Simulation summary

## InGaS2 (#164), free-standing 2D crystal, 2-layer stack
r²SCAN+rVV10 results
calculated minimum vertical band gap: 2.047 eV